Calculated properties

* BaBiPuO6 [P-31c]: r2SCAN shifted to the HSE06 gap onset of direct absorption at 1 per μm 2.89 eV, calculated onset above band gap 0.00 eV, onset of direct absorption at 10 per μm 2.98 eV, direct absorption at 589 nm 0.00 per μm, efficiency of an ideal solar cell 0.5 μm thick by direct absorption 5.9 %
* Cs5H6K [C2/m]: r2SCAN+rVV10 shifted to the HSE06 gap onset of direct absorption at 1 per μm 3.32 eV, calculated onset above band gap 0.04 eV, onset of direct absorption at 10 per μm 4.04 eV, direct absorption at 589 nm 0.00 per μm, efficiency of an ideal solar cell 0.5 μm thick by direct absorption 2.1 %
* Cs2LiAlH6 [P-3m1]: r2SCAN shifted to the HSE06 gap onset of direct absorption at 1 per μm 4.73 eV, calculated onset above band gap 0.99 eV, onset of direct absorption at 10 per μm 5.14 eV, direct absorption at 589 nm 0.00 per μm, efficiency of an ideal solar cell 0.5 μm thick by direct absorption 0.0 %
* C13H13NO3 [P-1]: r2SCAN+rVV10 shifted to the HSE06 gap onset of direct absorption at 1 per μm 3.76 eV, calculated onset above band gap 0.03 eV, onset of direct absorption at 10 per μm 3.91 eV, direct absorption at 589 nm 0.00 per μm, efficiency of an ideal solar cell 0.5 μm thick by direct absorption 0.4 %
* C25H35NO4 [P1]: r2SCAN+rVV10 shifted to the HSE06 gap onset of direct absorption at 1 per μm 4.54 eV, calculated onset above band gap 0.00 eV, onset of direct absorption at 10 per μm 4.54 eV, direct absorption at 589 nm 0.00 per μm, efficiency of an ideal solar cell 0.5 μm thick by direct absorption 0.0 %
* Br6CePbTl [P-31c]: r2SCAN+U shifted to the HSE06 gap onset of direct absorption at 1 per μm 5.49 eV, calculated onset above band gap 1.11 eV, onset of direct absorption at 10 per μm 6.52 eV, direct absorption at 589 nm 0.00 per μm, efficiency of an ideal solar cell 0.5 μm thick by direct absorption 0.0 %
* C10H10Cl2N2S2Zn [C2/c]: r2SCAN+rVV10 shifted to the HSE06 gap onset of direct absorption at 1 per μm 3.33 eV, calculated onset above band gap 0.03 eV, onset of direct absorption at 10 per μm 3.34 eV, direct absorption at 589 nm 0.00 per μm, efficiency of an ideal solar cell 0.5 μm thick by direct absorption 2.1 %
* O4Rb5Sm [Pmmn]: r2SCAN+rVV10 shifted to the HSE06 gap (remark: 4f levels left out) onset of direct absorption at 1 per μm 4.05 eV, calculated onset above band gap 1.02 eV, onset of direct absorption at 10 per μm 4.57 eV, direct absorption at 589 nm 0.00 per μm, efficiency of an ideal solar cell 0.5 μm thick by direct absorption 0.5 %
* CsRb2UF8 [I-4m2]: r2SCAN+U shifted to the HSE06 gap onset of direct absorption at 1 per μm 5.66 eV, calculated onset above band gap 2.26 eV, onset of direct absorption at 10 per μm 5.71 eV, direct absorption at 589 nm 0.00 per μm, efficiency of an ideal solar cell 0.5 μm thick by direct absorption 0.0 %
* Li3S4Sb [Pmn2_1]: r2SCAN shifted to the HSE06 gap onset of direct absorption at 1 per μm 3.50 eV, calculated onset above band gap 0.15 eV, onset of direct absorption at 10 per μm 3.69 eV, direct absorption at 589 nm 0.00 per μm, efficiency of an ideal solar cell 0.5 μm thick by direct absorption 1.2 %
* Ag2CdF6Tl2 [C2/m]: r2SCAN shifted to the HSE06 gap onset of direct absorption at 1 per μm 3.93 eV, calculated onset above band gap 0.15 eV, onset of direct absorption at 10 per μm 4.33 eV, direct absorption at 589 nm 0.00 per μm, efficiency of an ideal solar cell 0.5 μm thick by direct absorption 0.1 %
* CrSbPoO6 [P-31c]: r2SCAN+U shifted to the HSE06 gap onset of direct absorption at 1 per μm 3.63 eV, calculated onset above band gap 0.16 eV, onset of direct absorption at 10 per μm 4.40 eV, direct absorption at 589 nm 0.00 per μm, efficiency of an ideal solar cell 0.5 μm thick by direct absorption 0.9 %
* Cl2F2Ni [P4/mbm]: r2SCAN+U+rVV10 shifted to the HSE06 gap onset of direct absorption at 1 per μm 3.84 eV, calculated onset above band gap 0.86 eV, onset of direct absorption at 10 per μm 4.96 eV, direct absorption at 589 nm 0.00 per μm, efficiency of an ideal solar cell 0.5 μm thick by direct absorption 0.3 %
* CsNaTc2O8 [R-3m]: r2SCAN shifted to the HSE06 gap onset of direct absorption at 1 per μm 5.00 eV, calculated onset above band gap 0.03 eV, onset of direct absorption at 10 per μm 5.03 eV, direct absorption at 589 nm 0.00 per μm, efficiency of an ideal solar cell 0.5 μm thick by direct absorption 0.0 %
* K2O6Sr2Te [C2/m]: r2SCAN shifted to the HSE06 gap onset of direct absorption at 1 per μm 4.74 eV, calculated onset above band gap 0.74 eV, onset of direct absorption at 10 per μm 5.26 eV, direct absorption at 589 nm 0.00 per μm, efficiency of an ideal solar cell 0.5 μm thick by direct absorption 0.0 %
* CeLi2O3 [Cmmm]: r2SCAN shifted to the HSE06 gap onset of direct absorption at 1 per μm 4.69 eV, calculated onset above band gap 0.34 eV, onset of direct absorption at 10 per μm 4.80 eV, direct absorption at 589 nm 0.00 per μm, efficiency of an ideal solar cell 0.5 μm thick by direct absorption 0.0 %
* Al2O3 [R-3]: r2SCAN shifted to the HSE06 gap onset of direct absorption at 1 per μm 7.91 eV, calculated onset above band gap 0.04 eV, onset of direct absorption at 10 per μm 8.48 eV, direct absorption at 589 nm 0.00 per μm, efficiency of an ideal solar cell 0.5 μm thick by direct absorption 0.0 %
* InSnF4 [P-1]: r2SCAN shifted to the HSE06 gap onset of direct absorption at 1 per μm 3.19 eV, calculated onset above band gap 0.36 eV, onset of direct absorption at 10 per μm 3.47 eV, direct absorption at 589 nm 0.00 per μm, efficiency of an ideal solar cell 0.5 μm thick by direct absorption 2.5 %
* K2Pt(NO2)4Cl2 [P21/c]: r2SCAN shifted to the HSE06 gap onset of direct absorption at 1 per μm 3.46 eV, calculated onset above band gap 0.15 eV, onset of direct absorption at 10 per μm 3.53 eV, direct absorption at 589 nm 0.00 per μm, efficiency of an ideal solar cell 0.5 μm thick by direct absorption 1.6 %
* CsO8Se3Y [P-1]: r2SCAN shifted to the HSE06 gap onset of direct absorption at 1 per μm 5.29 eV, calculated onset above band gap 0.10 eV, onset of direct absorption at 10 per μm 5.44 eV, direct absorption at 589 nm 0.00 per μm, efficiency of an ideal solar cell 0.5 μm thick by direct absorption 0.0 %
* CoGe2MgO6 [P-1]: r2SCAN+U shifted to the HSE06 gap onset of direct absorption at 1 per μm 4.23 eV, calculated onset above band gap 0.97 eV, onset of direct absorption at 10 per μm 5.15 eV, direct absorption at 589 nm 0.00 per μm, efficiency of an ideal solar cell 0.5 μm thick by direct absorption 0.2 %
* FO4SV [P-1]: r2SCAN+U shifted to the HSE06 gap onset of direct absorption at 1 per μm 3.31 eV, calculated onset above band gap 0.33 eV, onset of direct absorption at 10 per μm 3.60 eV, direct absorption at 589 nm 0.00 per μm, efficiency of an ideal solar cell 0.5 μm thick by direct absorption 2.2 %
* Ga2O9Y4 [P2_1/c]: r2SCAN shifted to the HSE06 gap onset of direct absorption at 1 per μm 5.44 eV, calculated onset above band gap 0.11 eV, onset of direct absorption at 10 per μm 6.24 eV, direct absorption at 589 nm 0.00 per μm, efficiency of an ideal solar cell 0.5 μm thick by direct absorption 0.0 %
* Br3LiNaTl [P2_1/m]: r2SCAN+rVV10 shifted to the HSE06 gap onset of direct absorption at 1 per μm 4.52 eV, calculated onset above band gap 0.05 eV, onset of direct absorption at 10 per μm 5.18 eV, direct absorption at 589 nm 0.00 per μm, efficiency of an ideal solar cell 0.5 μm thick by direct absorption 0.0 %
* Lu3O4Br [Cmcm]: r2SCAN shifted to the HSE06 gap onset of direct absorption at 1 per μm 5.96 eV, calculated onset above band gap 0.24 eV, onset of direct absorption at 10 per μm 6.60 eV, direct absorption at 589 nm 0.00 per μm, efficiency of an ideal solar cell 0.5 μm thick by direct absorption 0.0 %
* C4H7N3O4S [P2_1/c]: r2SCAN+rVV10 shifted to the HSE06 gap onset of direct absorption at 1 per μm 4.18 eV, calculated onset above band gap 0.13 eV, onset of direct absorption at 10 per μm 4.34 eV, direct absorption at 589 nm 0.00 per μm, efficiency of an ideal solar cell 0.5 μm thick by direct absorption 0.0 %
* HKS [P2_1/m]: r2SCAN shifted to the HSE06 gap onset of direct absorption at 1 per μm 4.47 eV, calculated onset above band gap 0.03 eV, onset of direct absorption at 10 per μm 5.41 eV, direct absorption at 589 nm 0.00 per μm, efficiency of an ideal solar cell 0.5 μm thick by direct absorption 0.0 %
* C2H2BNF4 [P21]: r2SCAN+rVV10 shifted to the HSE06 gap onset of direct absorption at 1 per μm 8.05 eV, calculated onset above band gap 0.12 eV, onset of direct absorption at 10 per μm 8.45 eV, direct absorption at 589 nm 0.00 per μm, efficiency of an ideal solar cell 0.5 μm thick by direct absorption 0.0 %
* SrVO3 [Cmcm]: r2SCAN+U shifted to the HSE06 gap onset of direct absorption at 1 per μm 3.81 eV, calculated onset above band gap 0.33 eV, onset of direct absorption at 10 per μm 3.95 eV, direct absorption at 589 nm 0.00 per μm, efficiency of an ideal solar cell 0.5 μm thick by direct absorption 0.3 %
* RbKFeCl4 [P21]: r2SCAN+U+rVV10 shifted to the HSE06 gap onset of direct absorption at 1 per μm 4.00 eV, calculated onset above band gap 0.32 eV, onset of direct absorption at 10 per μm 5.65 eV, direct absorption at 589 nm 0.00 per μm, efficiency of an ideal solar cell 0.5 μm thick by direct absorption 0.1 %
* LiTl2TiCl6 [C2/m]: r2SCAN+U+rVV10 shifted to the HSE06 gap onset of direct absorption at 1 per μm 3.43 eV, calculated onset above band gap 0.76 eV, onset of direct absorption at 10 per μm 4.66 eV, direct absorption at 589 nm 0.00 per μm, efficiency of an ideal solar cell 0.5 μm thick by direct absorption 0.7 %
* EuF6NaRb2 [I4/m]: r2SCAN shifted to the HSE06 gap onset of direct absorption at 1 per μm 7.30 eV, calculated onset above band gap 2.09 eV, onset of direct absorption at 10 per μm 8.63 eV, direct absorption at 589 nm 0.00 per μm, efficiency of an ideal solar cell 0.5 μm thick by direct absorption 0.0 %